Formula; System; Theory; Remark; Result
gaseous Si(OH)(OEt)3; name: triethoxy(hydroxy)silane; G0W0@ωB97X-D3(BJ)//ωB97X-D3(BJ); -; "E_B of occupied level 7 (numbered from the HOMO, degenerate levels grouped) 13.2 eV; E_B of occupied level 8 (numbered from the HOMO, degenerate levels grouped) 13.2 eV; E_B of occupied level 9 (numbered from the HOMO, degenerate levels grouped) 13.3 eV; E_B of occupied level 10 (numbered from the HOMO, degenerate levels grouped) 13.7 eV; E_B of occupied level 11 (numbered from the HOMO, degenerate levels grouped) 13.7 eV; E_B of occupied level 12 (numbered from the HOMO, degenerate levels grouped) 14.5 eV"
gaseous MoOF4; name: tetrafluorooxomolybdenum; G0W0@ωB97X-D3(BJ)//ωB97X-D3(BJ); not checked against measurements; "E_B of occupied level 7 (numbered from the HOMO, degenerate levels grouped) 18.0 eV; E_B of occupied level 8 (numbered from the HOMO, degenerate levels grouped) 18.1 eV; E_B of occupied level 9 (numbered from the HOMO, degenerate levels grouped) 18.7 eV; E_B of occupied level 10 (numbered from the HOMO, degenerate levels grouped) 30.7 eV; E_B of occupied level 11 (numbered from the HOMO, degenerate levels grouped) 36.9 eV; E_B of occupied level 12 (numbered from the HOMO, degenerate levels grouped) 37.4 eV"
gaseous VCl3(OtBu); name: (tert-butoxo)trichlorovanadium; G0W0@ωB97X-D3(BJ)//ωB97X-D3(BJ); not checked against measurements; "E_B of occupied level 7 (numbered from the HOMO, degenerate levels grouped) 12.5 eV; E_B of occupied level 8 (numbered from the HOMO, degenerate levels grouped) 12.7 eV; E_B of occupied level 9 (numbered from the HOMO, degenerate levels grouped) 12.9 eV; E_B of occupied level 10 (numbered from the HOMO, degenerate levels grouped) 13.3 eV; E_B of occupied level 11 (numbered from the HOMO, degenerate levels grouped) 13.4 eV; E_B of occupied level 12 (numbered from the HOMO, degenerate levels grouped) 13.4 eV"
gaseous MoHF; name: fluorohydridomolybdenum; G0W0@ωB97X-D3(BJ)//ωB97X-D3(BJ); not checked against measurements; "E_B of occupied level 7 (numbered from the HOMO, degenerate levels grouped) 14.6 eV; E_B of occupied level 8 (numbered from the HOMO, degenerate levels grouped) 15.0 eV; E_B of occupied level 9 (numbered from the HOMO, degenerate levels grouped) 34.7 eV"
gaseous CH2Cl; name: chloromethyl radical; G0W0@ωB97X-D3(BJ)//ωB97X-D3(BJ); not checked against measurements; "E_B of occupied level 7 (numbered from the HOMO, degenerate levels grouped) 21.0 eV; E_B of occupied level 8 (numbered from the HOMO, degenerate levels grouped) 22.0 eV; E_B of occupied level 9 (numbered from the HOMO, degenerate levels grouped) 27.1 eV"
gaseous 2-C4F8; name: (E)-octafluoro-2-butene; G0W0@ωB97X-D3(BJ)//ωB97X-D3(BJ); -; "E_B of occupied level 7 (numbered from the HOMO, degenerate levels grouped) 17.6 eV; E_B of occupied level 8 (numbered from the HOMO, degenerate levels grouped) 17.9 eV; E_B of occupied level 9 (numbered from the HOMO, degenerate levels grouped) 18.4 eV; E_B of occupied level 10 (numbered from the HOMO, degenerate levels grouped) 19.6 eV"
gaseous CrOBr; name: bromooxochromium; G0W0@ωB97X-D3(BJ)//ωB97X-D3(BJ); not checked against measurements; "E_B of occupied level 7 (numbered from the HOMO, degenerate levels grouped) 11.9 eV; E_B of occupied level 8 (numbered from the HOMO, degenerate levels grouped) 12.1 eV; E_B of occupied level 9 (numbered from the HOMO, degenerate levels grouped) 13.2 eV; E_B of occupied level 10 (numbered from the HOMO, degenerate levels grouped) 13.3 eV; E_B of occupied level 11 (numbered from the HOMO, degenerate levels grouped) 13.6 eV; E_B of occupied level 12 (numbered from the HOMO, degenerate levels grouped) 14.3 eV"
gaseous GaMe(OEt); name: ethoxo(methyl)gallium; G0W0@ωB97X-D3(BJ)//ωB97X-D3(BJ); not checked against measurements; "E_B of occupied level 7 (numbered from the HOMO, degenerate levels grouped) 13.5 eV; E_B of occupied level 8 (numbered from the HOMO, degenerate levels grouped) 14.1 eV; E_B of occupied level 9 (numbered from the HOMO, degenerate levels grouped) 14.3 eV; E_B of occupied level 10 (numbered from the HOMO, degenerate levels grouped) 15.5 eV; E_B of occupied level 11 (numbered from the HOMO, degenerate levels grouped) 16.1 eV; E_B of occupied level 12 (numbered from the HOMO, degenerate levels grouped) 20.0 eV"
gaseous WCp(CO); name: carbonyl(cyclopentadienyl)tungsten; G0W0@ωB97X-D3(BJ)//ωB97X-D3(BJ); "not checked against measurements; a ground state's spin is unsure"; "E_B of occupied level 7 (numbered from the HOMO, degenerate levels grouped) 13.7 eV; E_B of occupied level 8 (numbered from the HOMO, degenerate levels grouped) 13.9 eV; E_B of occupied level 9 (numbered from the HOMO, degenerate levels grouped) 14.5 eV; E_B of occupied level 10 (numbered from the HOMO, degenerate levels grouped) 14.8 eV; E_B of occupied level 11 (numbered from the HOMO, degenerate levels grouped) 15.3 eV; E_B of occupied level 12 (numbered from the HOMO, degenerate levels grouped) 17.4 eV"
gaseous Mo(OMe)3; name: trimethoxomolybdenum; G0W0@ωB97X-D3(BJ)//ωB97X-D3(BJ); not checked against measurements; "E_B of occupied level 7 (numbered from the HOMO, degenerate levels grouped) 11.8 eV; E_B of occupied level 8 (numbered from the HOMO, degenerate levels grouped) 15.0 eV; E_B of occupied level 9 (numbered from the HOMO, degenerate levels grouped) 15.1 eV; E_B of occupied level 10 (numbered from the HOMO, degenerate levels grouped) 15.4 eV; E_B of occupied level 11 (numbered from the HOMO, degenerate levels grouped) 15.7 eV; E_B of occupied level 12 (numbered from the HOMO, degenerate levels grouped) 21.9 eV"
gaseous Ta(NEt)I3; name: (ethylimido)triiodotantalum; G0W0@ωB97X-D3(BJ)//ωB97X-D3(BJ); not checked against measurements; "E_B of occupied level 7 (numbered from the HOMO, degenerate levels grouped) 12.1 eV; E_B of occupied level 8 (numbered from the HOMO, degenerate levels grouped) 13.5 eV; E_B of occupied level 9 (numbered from the HOMO, degenerate levels grouped) 14.1 eV; E_B of occupied level 10 (numbered from the HOMO, degenerate levels grouped) 15.5 eV; E_B of occupied level 11 (numbered from the HOMO, degenerate levels grouped) 16.2 eV; E_B of occupied level 12 (numbered from the HOMO, degenerate levels grouped) 19.8 eV"
gaseous VO(OH)3; name: trihydroxooxovanadium; G0W0@ωB97X-D3(BJ)//ωB97X-D3(BJ); not checked against measurements; "E_B of occupied level 7 (numbered from the HOMO, degenerate levels grouped) 17.2 eV; E_B of occupied level 8 (numbered from the HOMO, degenerate levels grouped) 17.3 eV; E_B of occupied level 9 (numbered from the HOMO, degenerate levels grouped) 28.9 eV; E_B of occupied level 10 (numbered from the HOMO, degenerate levels grouped) 30.8 eV"
gaseous HfOCl; name: chlorooxohafnium; G0W0@ωB97X-D3(BJ)//ωB97X-D3(BJ); not checked against measurements; "E_B of occupied level 7 (numbered from the HOMO, degenerate levels grouped) 13.1 eV; E_B of occupied level 8 (numbered from the HOMO, degenerate levels grouped) 24.4 eV; E_B of occupied level 9 (numbered from the HOMO, degenerate levels grouped) 26.5 eV"
gaseous InF(NH2); name: amidofluoroindium; G0W0@ωB97X-D3(BJ)//ωB97X-D3(BJ); not checked against measurements; "E_B of occupied level 7 (numbered from the HOMO, degenerate levels grouped) 14.4 eV; E_B of occupied level 8 (numbered from the HOMO, degenerate levels grouped) 14.9 eV; E_B of occupied level 9 (numbered from the HOMO, degenerate levels grouped) 16.3 eV; E_B of occupied level 10 (numbered from the HOMO, degenerate levels grouped) 24.7 eV; E_B of occupied level 11 (numbered from the HOMO, degenerate levels grouped) 25.2 eV; E_B of occupied level 12 (numbered from the HOMO, degenerate levels grouped) 26.6 eV"
gaseous Rh(NH2)2; name: diamidorhodium; G0W0@ωB97X-D3(BJ)//ωB97X-D3(BJ); not checked against measurements; "E_B of occupied level 7 (numbered from the HOMO, degenerate levels grouped) 9.8 eV; E_B of occupied level 8 (numbered from the HOMO, degenerate levels grouped) 9.9 eV; E_B of occupied level 9 (numbered from the HOMO, degenerate levels grouped) 10.6 eV; E_B of occupied level 10 (numbered from the HOMO, degenerate levels grouped) 12.7 eV; E_B of occupied level 11 (numbered from the HOMO, degenerate levels grouped) 14.6 eV; E_B of occupied level 12 (numbered from the HOMO, degenerate levels grouped) 14.9 eV"
gaseous InMeF; name: fluoro(methyl)indium; G0W0@ωB97X-D3(BJ)//ωB97X-D3(BJ); not checked against measurements; "E_B of occupied level 7 (numbered from the HOMO, degenerate levels grouped) 14.6 eV; E_B of occupied level 8 (numbered from the HOMO, degenerate levels grouped) 14.6 eV; E_B of occupied level 9 (numbered from the HOMO, degenerate levels grouped) 14.7 eV; E_B of occupied level 10 (numbered from the HOMO, degenerate levels grouped) 22.3 eV; E_B of occupied level 11 (numbered from the HOMO, degenerate levels grouped) 24.8 eV; E_B of occupied level 12 (numbered from the HOMO, degenerate levels grouped) 25.0 eV"
gaseous SFBr; name: bromofluorosulfur; G0W0@ωB97X-D3(BJ)//ωB97X-D3(BJ); not checked against measurements; "E_B of occupied level 7 (numbered from the HOMO, degenerate levels grouped) 22.5 eV; E_B of occupied level 8 (numbered from the HOMO, degenerate levels grouped) 26.3 eV; E_B of occupied level 9 (numbered from the HOMO, degenerate levels grouped) 38.1 eV"
gaseous SiHF2; name: difluorosilyl radical; G0W0@ωB97X-D3(BJ)//ωB97X-D3(BJ); not checked against measurements; "E_B of occupied level 7 (numbered from the HOMO, degenerate levels grouped) 17.1 eV; E_B of occupied level 8 (numbered from the HOMO, degenerate levels grouped) 17.2 eV; E_B of occupied level 9 (numbered from the HOMO, degenerate levels grouped) 17.9 eV; E_B of occupied level 10 (numbered from the HOMO, degenerate levels grouped) 19.8 eV; E_B of occupied level 11 (numbered from the HOMO, degenerate levels grouped) 37.6 eV; E_B of occupied level 12 (numbered from the HOMO, degenerate levels grouped) 38.1 eV"
gaseous SiHFBr; name: bromofluorosilyl radical; G0W0@ωB97X-D3(BJ)//ωB97X-D3(BJ); not checked against measurements; "E_B of occupied level 7 (numbered from the HOMO, degenerate levels grouped) 16.0 eV; E_B of occupied level 8 (numbered from the HOMO, degenerate levels grouped) 16.4 eV; E_B of occupied level 9 (numbered from the HOMO, degenerate levels grouped) 16.7 eV; E_B of occupied level 10 (numbered from the HOMO, degenerate levels grouped) 18.9 eV; E_B of occupied level 11 (numbered from the HOMO, degenerate levels grouped) 19.2 eV; E_B of occupied level 12 (numbered from the HOMO, degenerate levels grouped) 24.8 eV"
gaseous RhCl(CO)3; name: tricarbonylchlororhodium; G0W0@ωB97X-D3(BJ)//ωB97X-D3(BJ); not checked against measurements; "E_B of occupied level 7 (numbered from the HOMO, degenerate levels grouped) 11.9 eV; E_B of occupied level 8 (numbered from the HOMO, degenerate levels grouped) 15.4 eV; E_B of occupied level 9 (numbered from the HOMO, degenerate levels grouped) 16.8 eV; E_B of occupied level 10 (numbered from the HOMO, degenerate levels grouped) 17.3 eV; E_B of occupied level 11 (numbered from the HOMO, degenerate levels grouped) 17.7 eV; E_B of occupied level 12 (numbered from the HOMO, degenerate levels grouped) 19.9 eV"
gaseous Ge(OH)(iPr-amd); name: (N,N'-diisopropylacetamidinato)(hydroxo)germanium; G0W0@ωB97X-D3(BJ)//ωB97X-D3(BJ); -; "E_B of occupied level 7 (numbered from the HOMO, degenerate levels grouped) 12.4 eV; E_B of occupied level 8 (numbered from the HOMO, degenerate levels grouped) 12.6 eV; E_B of occupied level 9 (numbered from the HOMO, degenerate levels grouped) 13.0 eV; E_B of occupied level 10 (numbered from the HOMO, degenerate levels grouped) 13.6 eV; E_B of occupied level 11 (numbered from the HOMO, degenerate levels grouped) 13.8 eV; E_B of occupied level 12 (numbered from the HOMO, degenerate levels grouped) 13.8 eV"
gaseous PI; name: phosphorus monoiodide; G0W0@ωB97X-D3(BJ)//ωB97X-D3(BJ); not checked against measurements; "E_B of occupied level 7 (numbered from the HOMO, degenerate levels grouped) 18.4 eV; E_B of occupied level 8 (numbered from the HOMO, degenerate levels grouped) 22.4 eV"
gaseous CBr3; name: tribromomethyl radical; G0W0@ωB97X-D3(BJ)//ωB97X-D3(BJ); not checked against measurements; "E_B of occupied level 7 (numbered from the HOMO, degenerate levels grouped) 14.2 eV; E_B of occupied level 8 (numbered from the HOMO, degenerate levels grouped) 15.1 eV; E_B of occupied level 9 (numbered from the HOMO, degenerate levels grouped) 18.9 eV; E_B of occupied level 10 (numbered from the HOMO, degenerate levels grouped) 19.6 eV; E_B of occupied level 11 (numbered from the HOMO, degenerate levels grouped) 25.0 eV; E_B of occupied level 12 (numbered from the HOMO, degenerate levels grouped) 27.4 eV"
gaseous Se(NH2)(NEt2); name: amido(diethylamido)selenium; G0W0@ωB97X-D3(BJ)//ωB97X-D3(BJ); -; "E_B of occupied level 7 (numbered from the HOMO, degenerate levels grouped) 13.1 eV; E_B of occupied level 8 (numbered from the HOMO, degenerate levels grouped) 13.4 eV; E_B of occupied level 9 (numbered from the HOMO, degenerate levels grouped) 14.2 eV; E_B of occupied level 10 (numbered from the HOMO, degenerate levels grouped) 14.9 eV; E_B of occupied level 11 (numbered from the HOMO, degenerate levels grouped) 15.3 eV; E_B of occupied level 12 (numbered from the HOMO, degenerate levels grouped) 16.0 eV"
gaseous SeOF; name: fluorooxoselenium; G0W0@ωB97X-D3(BJ)//ωB97X-D3(BJ); not checked against measurements; "E_B of occupied level 7 (numbered from the HOMO, degenerate levels grouped) 16.1 eV; E_B of occupied level 8 (numbered from the HOMO, degenerate levels grouped) 16.4 eV; E_B of occupied level 9 (numbered from the HOMO, degenerate levels grouped) 17.0 eV; E_B of occupied level 10 (numbered from the HOMO, degenerate levels grouped) 21.8 eV; E_B of occupied level 11 (numbered from the HOMO, degenerate levels grouped) 22.7 eV; E_B of occupied level 12 (numbered from the HOMO, degenerate levels grouped) 31.1 eV"
gaseous Ru(CO)3(NMe3); name: tricarbonyl(trimethylamine)ruthenium; G0W0@ωB97X-D3(BJ)//ωB97X-D3(BJ); not checked against measurements; "E_B of occupied level 7 (numbered from the HOMO, degenerate levels grouped) 14.2 eV; E_B of occupied level 8 (numbered from the HOMO, degenerate levels grouped) 14.5 eV; E_B of occupied level 9 (numbered from the HOMO, degenerate levels grouped) 14.9 eV; E_B of occupied level 10 (numbered from the HOMO, degenerate levels grouped) 14.9 eV; E_B of occupied level 11 (numbered from the HOMO, degenerate levels grouped) 15.2 eV; E_B of occupied level 12 (numbered from the HOMO, degenerate levels grouped) 17.0 eV"
gaseous Pt(vtms)(CO)2; name: dicarbonyl(vinyltrimethylsilane)platinum; G0W0@ωB97X-D3(BJ)//ωB97X-D3(BJ); not checked against measurements; "E_B of occupied level 7 (numbered from the HOMO, degenerate levels grouped) 11.1 eV; E_B of occupied level 8 (numbered from the HOMO, degenerate levels grouped) 11.5 eV; E_B of occupied level 9 (numbered from the HOMO, degenerate levels grouped) 13.6 eV; E_B of occupied level 10 (numbered from the HOMO, degenerate levels grouped) 13.7 eV; E_B of occupied level 11 (numbered from the HOMO, degenerate levels grouped) 14.2 eV; E_B of occupied level 12 (numbered from the HOMO, degenerate levels grouped) 14.6 eV"
gaseous RhF(CO)3; name: tricarbonylfluororhodium; G0W0@ωB97X-D3(BJ)//ωB97X-D3(BJ); not checked against measurements; "E_B of occupied level 7 (numbered from the HOMO, degenerate levels grouped) 15.5 eV; E_B of occupied level 8 (numbered from the HOMO, degenerate levels grouped) 16.6 eV; E_B of occupied level 9 (numbered from the HOMO, degenerate levels grouped) 16.8 eV; E_B of occupied level 10 (numbered from the HOMO, degenerate levels grouped) 17.4 eV; E_B of occupied level 11 (numbered from the HOMO, degenerate levels grouped) 17.7 eV; E_B of occupied level 12 (numbered from the HOMO, degenerate levels grouped) 19.7 eV"
gaseous BMe2(NHtBu); name: (tert-butylamino)dimethylborane; G0W0@ωB97X-D3(BJ)//ωB97X-D3(BJ); -; "E_B of occupied level 7 (numbered from the HOMO, degenerate levels grouped) 13.8 eV; E_B of occupied level 8 (numbered from the HOMO, degenerate levels grouped) 13.8 eV; E_B of occupied level 9 (numbered from the HOMO, degenerate levels grouped) 14.3 eV; E_B of occupied level 10 (numbered from the HOMO, degenerate levels grouped) 15.1 eV; E_B of occupied level 11 (numbered from the HOMO, degenerate levels grouped) 15.4 eV; E_B of occupied level 12 (numbered from the HOMO, degenerate levels grouped) 16.2 eV"
gaseous TaOBr; name: bromooxotantalum; G0W0@ωB97X-D3(BJ)//ωB97X-D3(BJ); "not checked against measurements; a ground state's spin is unsure"; "E_B of occupied level 7 (numbered from the HOMO, degenerate levels grouped) 12.6 eV; E_B of occupied level 8 (numbered from the HOMO, degenerate levels grouped) 13.0 eV; E_B of occupied level 9 (numbered from the HOMO, degenerate levels grouped) 23.8 eV; E_B of occupied level 10 (numbered from the HOMO, degenerate levels grouped) 27.6 eV"
gaseous GeBr2I2; name: dibromodiiodogermane; G0W0@ωB97X-D3(BJ)//ωB97X-D3(BJ); -; "E_B of occupied level 7 (numbered from the HOMO, degenerate levels grouped) 13.1 eV; E_B of occupied level 8 (numbered from the HOMO, degenerate levels grouped) 13.4 eV; E_B of occupied level 9 (numbered from the HOMO, degenerate levels grouped) 17.3 eV"
gaseous Pt(cod); name: (1,5-cyclooctadiene)platinum; G0W0@ωB97X-D3(BJ)//ωB97X-D3(BJ); not checked against measurements; "E_B of occupied level 7 (numbered from the HOMO, degenerate levels grouped) 10.3 eV; E_B of occupied level 8 (numbered from the HOMO, degenerate levels grouped) 11.2 eV; E_B of occupied level 9 (numbered from the HOMO, degenerate levels grouped) 11.7 eV; E_B of occupied level 10 (numbered from the HOMO, degenerate levels grouped) 12.1 eV; E_B of occupied level 11 (numbered from the HOMO, degenerate levels grouped) 12.5 eV; E_B of occupied level 12 (numbered from the HOMO, degenerate levels grouped) 13.0 eV"